DFT results

r²SCAN+rVV10 on rev-vdW-DF2 geometries run on unfunctionalized GaN(10-10), ordered monolayer of the phosphonic acid C12H24F3O3P (R-PO(OH)2 → RPO3H* + H*, R = 12,12,12-trifluorododecyl, H* on a surface anion) (remark: this kind of calculation missed its lab check; at one density or more, protons moved, so the layer isn't quite the equation's product) finished: packing density with the lowest energy per molecule among 2.43, 3.04 and 4.06 = 3.04 molecules/nm²
PBEsol ΔSCF on r²SCAN+rVV10 geometries run on Ge(100)-2×1 surface saturated with H–Ge–Ge–OH dimers, all oriented the same way within a row, C atom (in CHO; bonded to H and O, and to O of the surface) of reacted CO (turned into CHO2 (with OH from the slab, on Ge)), surface concentration Γ = 0.78 nm⁻² (remark: other products may be lower; less sure, as electrons probably drifted into a level that the hole pulls down) finished: C 1s binding energy (referenced to the vacuum level of the adsorbate-free surface, calibrated to one measured line) = 292.50 eV